Computed values

transition-state theory on r2SCAN+rVV10 gives tricarbonyl(trimethylenemethane)ruthenium adsorbed on a full inhibitor layer of 1-hexene (bound by BuCHCH2 → C6H11* + ½ H2; 4.4 per nm²) on Ru(0001) (clean surface) (1.57 nm² supercell) (remark: not checked against measurements; with estimated vibrations) a log10[k_des,mol (s⁻¹)] at 150 °C of 12.3. transition-state theory on ωB97M-V//r2SCAN+rVV10 gives the reaction [C4H9S]* + HfCpCl3 → Cl* + [C4H9S]Hf(C5H5)Cl2 (HfCpCl3 = trichloro(cyclopentadienyl)hafnium) at a full inhibitor layer of butanethiol (bound by BuSH + OH* → C4H9S* + H2O; 3.3 per nm²) on amorphous HfO2 with 6.7 OH per nm² (1.19 nm² cell, gas at 10 Pa) (remark: not checked against measurements; from a constrained structure, not a true saddle; in the adsorbed product the ligand only bridges to the surface; one patch of a glass that a learned potential made; the constraint may raise the top; the products lie above the transition state; with estimated vibrations) a log10 of the net turnover frequency in s⁻¹ at 150 °C, neglecting competing reactions of -1.7, a log10 of the net turnover frequency in s⁻¹ at 250 °C, neglecting competing reactions of 1.9 and a log10 of the net turnover frequency in s⁻¹ at 350 °C, neglecting competing reactions of 1.9.